Simulation summary

Compound  System  Theory  Remark  Result
amorphous Ta2O5 with 4.7×10¹⁴ OH/cm²  reaction O-H* + HfCl4 → O-HfCl3* + HCl at a full inhibitor layer of acetic acid (bound by AcOH + OH* → C2H3O2* + H2O; 3.9 per nm²), less one molecule per cell,, lateral cell area 1.27 nm², under 10 Pa of gas  transition-state theory on optB88-vdW//r²SCAN+rVV10  not checked against measurements; one patch of a glass that a learned potential made; the slab has a lower form; with estimated vibrations  kB T² d ln k/dT for the reaction from the adsorbed state at 250 °C 0.40 eV; lg(k/s⁻¹) for the reaction starting from the adsorbed state, 250 °C 9.3; lg of the reactive collision probability at the surface at 250 °C 0.0
Mo native oxide, modeled as a-MoO3 with 4.1 OH/nm²  reaction C4H9S* → C4H8 + SH* at a full inhibitor layer of butanethiol (bound by BuSH + OH* → C4H9S* + H2O; 4.1 per nm²), 1.46 nm² periodic slab model  r²SCAN+rVV10  this method missed its lab check on layers' densities and losses; its electronic state is in doubt; may be too low, as electrons probably enter the slab's coarsely sampled conduction band; one patch of a glass that a learned potential made  activation barrier 2.08 eV
amorphous oxide with a metal composition of In:Ga:Zn = 4:2:3  O atom (neighbours In at 2.12 Å (which has 6 O), In at 2.15 Å (4 O), In at 2.16 Å (5 O), In at 2.27 Å (6 O); 2.86 Å from the defect) at an O vacancy (charge +1; the missing O was bonded to 2 In and 1 Zn; nearest metals In at 2.0 Å, Zn at 2.1 Å, In at 2.2 Å, Ga at 3.5 Å and In at 3.5 Å)  LAK on r²SCAN geometries  not checked against measurements; a learned potential made the glass; it may ionize in a larger cell; this form is never the stable one in HSE06  ¹⁷O Fermi contact term -57.8 MHz; ¹⁷O hyperfine principal value (smallest in magnitude) -51.2 MHz; principal ¹⁷O hyperfine coupling constant of intermediate magnitude -51.5 MHz; ¹⁷O hyperfine coupling Azz (largest-magnitude principal value) -70.5 MHz
w-ZnO:Mg with Mg at 50% of cation sites  (0001) film, εxx = εyy = +2%, single SQS cell (Zn24Mg24O48), single ferroelectric domain  r²SCAN+rVV10  -  clamped-ion e33 -0.30 C m⁻²; e33 (internal-strain contribution) 2.38 C m⁻²; clamped-ion elastic modulus C33 252 GPa
α-cristobalite SiO2(101) with 4.9 single silanols per nm²  N atom (in C6H18N3Si; bonded to 2 C and Si; one of 2 alike) of the adsorbed product of the step O-H* + SiH(NMe2)3 → O-Si(NMe2)3* + H2, coverage 0.61 per nm²  HSE06 ΔSCF on r²SCAN+rVV10 geometries  not checked against measurements; the product may have lower forms  N 1s BE shift relative to N coordinated to 2 C and one Si in tris(dimethylamino)silane (TDMAS) vapor 0.23 eV
a-Si3N4 with 4.3 NH2/nm² and 4.3 NH/nm²  reaction NH2* + FC6H4NH2 → C6H5FN* + NH3, lateral cell area 1.16 nm², under 10 Pa of gas  transition-state theory on HSE06-D3(BJ)//r²SCAN+rVV10  r2SCAN+rVV10 missed its lab check on sticking probabilities; its edge-sharing tetrahedra may be unusually reactive; one patch of a glass that a learned potential made; the adsorbed and transition states count from slightly different forms of the surface; the slab has a lower form; with estimated vibrations  kB T² d ln k/dT for the reaction from the adsorbed state at 250 °C 1.76 eV; lg(k/s⁻¹) for the reaction starting from the adsorbed state, 250 °C -5.1
aqueous conversion of [Ni(NH3)2(OH)(H2O)3]⁺ (octahedral, triplet) to [Ni(NH3)2(OH)(H2O)2]⁺ (square pyramidal, triplet)  equation balanced using liquid H2O  r²SCAN-D4/SMD//B3LYP-D4 with no outer waters  not checked against measurements  ΔG° at 25 °C 11.1 kJ mol⁻¹
a free-standing (-111) film of 6 cation layers cut from monoclinic (P21/c) HfO2  bare, doped with 1 Al for Hf and 1 interstitial H per 44 Å² cell, dopants in the outermost cation layer  PBEsol on r²SCAN+rVV10 geometries  the same calculation in r2SCAN+rVV10 missed its lab check  Al segregation energy with respect to the middle of the slab (negative values favor segregation) -1.210 eV per Al
4-atom Sb cluster on the unpassivated (001) surface of β-Mo2N-type tetragonal W2N  lowest-energy isomer identified, without surface reaction  DFT-PBEsol  the same calculation in r2SCAN+rVV10 missed its lab check; the surface is metastable, as it has a lower form  average adatom–adatom binding energy per atom of the cluster, isolated-adatom reference (positive = attractive) -0.65 eV; energy to remove one atom from the cluster as an isolated adatom -0.17 eV; mean adsorption energy per atom relative to free atoms (positive = exothermic) 4.60 eV; dissociation energy into adsorbed 2-atom and 2-atom clusters 2.05 eV
Mo(110) with half a monolayer of O adsorbed at three-fold hollows in a (2×1) pattern  C atom (bonded to 3 H and Hf) of intact adsorbed HfCp2Me2, 0.89 nm⁻² coverage  r²SCAN on r²SCAN+rVV10 geometries  at best metastable, as a reacted form is lower  C Bader charge (ground state) -0.52 e
clean Ir(111)  reacted GeH4 (split into GeH (on Ir) and 3 × H (on Ir)), 0.98 nm⁻² coverage  r²SCAN on r²SCAN+rVV10 geometries  other products may be lower  work function after adsorption 4.92 eV
gas-phase reaction MoH2Cp2 + Si(OH)(OSiH3)3 → MoH(OSi(OSiH3)3)Cp2 + H2  second reactant: a molecular model of a lone silanol; surface modeled: silica  ωB97M-V//ωB97X-D3(BJ)  not checked against measurements  H(TS) − H(separated reactants) at 298 K on the singlet (S = 0) surface 145.5 kJ mol⁻¹